formula  symmetry  system  method  remark  top zone-centre optical mode [cm⁻¹]
MnSi2  P6_422  -  PET-OMat-S (machine-learned potential)  without LO-TO splitting  456
AuZn2AlTe4  I-42m  on the lattice of AgZn2AlTe4  hybrid DFT (HSE06)  without LO-TO splitting  308